La3SbP in Pnma was studied in r²SCAN+rVV10, where its theoretical energy gap equals 0.00 eV.
Dy3 F1 O10 Si3 in P21/c was studied in r2SCAN (remark: 4f levels left out), where its theoretical energy gap equals 5.89 eV.
RbTlB2Br8 in R-3 was studied in HSE06, where its theoretical energy gap equals 5.54 eV.
Within HSE06, Cs1 H6 K1 O10 S1 Te1 in P21/c is found to have a theoretical energy gap of 5.56 eV.
Within HSE06, Rb3Ca2SnCl9 in P-3m1 is found to have a theoretical energy gap of 4.63 eV.
Within HSE06, Au1 Cl4 Tl5 in I4/m is found to have a theoretical energy gap of 0.89 eV.
Within r²SCAN+rVV10, NaSrHoBr6 in P-31c (remark: 4f levels left out) is found to have a theoretical energy gap of 4.63 eV.
Within HSE06, Br4 Na1 Y1 in P2/m is found to have a theoretical energy gap of 4.40 eV.
Within HSE06, In1 Se6 Sn3 in P21/m is found to have a theoretical energy gap of 0.00 eV.
Ba1 Ga1 Zn1 in P-1 was studied in r2SCAN, where its theoretical energy gap equals 0.00 eV.
Within r²SCAN+U, Cr5 La4 O15 Sr1 in C2/m is found to have a theoretical energy gap of 0.00 eV.
C4H11NO2 in P21/c was studied in r²SCAN+rVV10, where its theoretical energy gap equals 5.73 eV.